{"formula": "substitutional H on an O site in amorphous tin zinc oxide (Sn/Zn = 1/1)", "xc": "HSE06 (relaxed in HSE06)", "remark": "a learned potential made the glass; not checked against measurements", "reaction energy per H for filling the vacancy with H from H2(g), standard deviation over sites (q = 0 empty, q = +1 filled, EF at CBM) [eV]": 0.42, "reaction energy per H for filling the vacancy with H from H2(g), standard deviation over sites (q = +2 empty, q = +1 filled, EF at CBM) [eV]": 0.35}